First-principles data

According to rev-vdW-DF2, the reaction Rh(cod)(Cp)* → Rh(cyclo[CCH2CH2CHCHCH2CH2CH])(Cp)* + H* on Rh(211) precovered with 1.1 (Cp) per nm² (1.78 nm² cell, cod: 1,5-cyclooctadiene) has a C-H bond length in the transition state (breaking bond) of 1.55 Å, an imaginary frequency of the transition state (magnitude, rigid slab) of 877 cm-1, a q_Bader(ads) at the TS of -0.39 e and a zero-point energy contribution to the forward activation barrier of -0.15 eV.

According to rev-vdW-DF2, H elimination from adsorbed cyclo[CH2CH2CH2CH2CH2] to adsorbed cyclo[CH2CH2CH2CH2CH] plus adsorbed H on the Al-terminated NiAl(100) surface has a C-H bond length in the transition state (breaking bond) of 1.50 Å, an imaginary frequency of the transition state (magnitude, rigid slab) of 1209 cm-1, a q_Bader(ads) at the TS of -0.83 e and a zero-point energy contribution to the forward activation barrier of -0.16 eV.

At the rev-vdW-DF2 level, Pt(111): cyclo[CH2CH2CH2CH2CH2CH2]* → cyclo[CH2CH2CH2CH2CH2CH]* + H* shows a C-H bond length in the transition state (breaking bond) of 1.60 Å, an imaginary frequency of the transition state (magnitude, rigid slab) of 854 cm-1, a q_Bader(ads) at the TS of 0.25 e and a zero-point energy contribution to the forward activation barrier of -0.10 eV.

At the rev-vdW-DF2 level, the reaction MoH2(EtCp)2* → MoH2(cyclo[C(CH2CH2)CHCHCHCH])(EtCp)* + H* on Mo(110) precovered with 9.1 NH per nm² (periodic surface cell of 1.75 square nanometres) (remark: the layer has a lower arrangement that the search missed; the program warned about an electronic state; the layer rearranges into a higher form than its reference, and a lower one may exist) shows a C-H bond length in the transition state (breaking bond) of 1.58 Å, an imaginary frequency of the transition state (magnitude, rigid slab) of 945 cm-1, a q_Bader(ads) at the TS of -1.75 e and a zero-point energy contribution to the forward activation barrier of -0.15 eV.

According to rev-vdW-DF2, the reaction Ru(cod)(CO)3* → Ru(cyclo[CCH2CH2CHCHCH2CH2CH])(CO)3* + H* on Ru(0001) precovered with 7.5 O per nm² (1.59 nm² cell, cod: 1,5-cyclooctadiene) has a C-H bond length in the transition state (breaking bond) of 1.61 Å, an imaginary frequency of the transition state (magnitude, rigid slab) of 512 cm-1, a q_Bader(ads) at the TS of -0.84 e and a zero-point energy contribution to the forward activation barrier of -0.18 eV.

At the rev-vdW-DF2 level, CH2CCHCCH2* → CH2CCHCCH* + H* on the Ni/Si-terminated NiSi(010) surface (lattice parameters b < a < c) (remark: the barrier may be too low, as DFT didn't follow the whole path) shows a C-H bond length in the transition state (breaking bond) of 1.88 Å, an imaginary frequency of the transition state (magnitude, rigid slab) of 589 cm-1, a q_Bader(ads) at the TS of -2.67 e and a zero-point energy contribution to the forward activation barrier of -0.17 eV.

At the rev-vdW-DF2 level, the surface reaction CH3CNCH_ads → CH2CNCH_ads + H_ads on CoSi2(110), Co/Si termination shows a C-H bond length in the transition state (breaking bond) of 1.58 Å, an imaginary frequency of the transition state (magnitude, rigid slab) of 819 cm-1, a q_Bader(ads) at the TS of -2.13 e and a zero-point energy contribution to the forward activation barrier of -0.16 eV.

According to rev-vdW-DF2, Ir(CH2CHCH2)3* → Ir(CH2CHCH2)2(CH2CHCH)* + H* on Ir(211) already carrying 7.7 × 10¹⁴ CO/cm² (periodic surface cell of 1.82 square nanometres) has a C-H bond length in the transition state (breaking bond) of 1.57 Å, an imaginary frequency of the transition state (magnitude, rigid slab) of 749 cm-1, a q_Bader(ads) at the TS of 0.14 e and a zero-point energy contribution to the forward activation barrier of -0.16 eV.

At the rev-vdW-DF2 level, the reaction (Cp)* → cyclo[CCHCHCHCH]* + H* on Si-terminated NiSi2(111) precovered with 7.8 O per nm² (periodic surface cell of 1.15 square nanometres) (remark: the layer has a lower arrangement that the search missed; the surface itself rearranges; counts from the reactant's rearranged layer; the search may have missed a lower arrangement of the layer; may include a further rebuilding of the surface) shows a C-H bond length in the transition state (breaking bond) of 1.66 Å, an imaginary frequency of the transition state (magnitude, rigid slab) of 1368 cm-1, a q_Bader(ads) at the TS of -1.07 e and a zero-point energy contribution to the forward activation barrier of -0.19 eV.

At the rev-vdW-DF2 level, *CH3NC(CH3)O → *CH3C(O)NCH2 + *H over Cu(111) shows a C-H bond length in the transition state (breaking bond) of 1.85 Å, an imaginary frequency of the transition state (magnitude, rigid slab) of 652 cm-1, a q_Bader(ads) at the TS of -0.66 e and a zero-point energy contribution to the forward activation barrier of -0.20 eV.